Calculated properties

the reaction CCHCHCCHC* → CHCCHCHC* + C* on Rh(111) precovered with 6.0 O per nm², 1.01 nm² cell by rev-vdW-DF2 (remark: this method missed its lab check on clean surfaces' barriers; the layer rearranges into a higher form than its reference, and a lower one may exist) => activation barrier from the adsorbed reactant 1.43 eV, reverse activation barrier from the separately adsorbed products 1.00 eV, energy of the transition state less that on the clean surface, both relative to the gas 1.24 eV
the reaction HCOOH* → CHOH* + O* on Mo(110) precovered with 1.7 PhEt per nm², 1.75 nm² cell, PhEt: ethylbenzene by r2SCAN+rVV10//rev-vdW-DF2 (remark: the same calculation in rev-vdW-DF2 missed its lab check on clean surfaces' barriers; the search may have missed a lower arrangement of the layer) => activation barrier from the adsorbed reactant 0.56 eV, reverse activation barrier from the separately adsorbed products 1.70 eV
the reaction AlH3(N(CH3)3)* → AlH3* + N(CH3)3* on Ru(0001) by rev-vdW-DF2 (remark: this method missed its lab check; it probably has a faster way to split) => activation barrier from the adsorbed reactant 1.38 eV, energy of the transition state relative to the gas-phase reactant -2.78 eV
the reaction SiI4* → SiI3* + I* on Si-terminated C54-TiSi2(111) by rev-vdW-DF2 (remark: this method missed its lab check; the saddle is mainly another motion than the bond's breaking) => activation barrier from the adsorbed reactant 0.08 eV, energy of the transition state relative to the gas-phase reactant -0.72 eV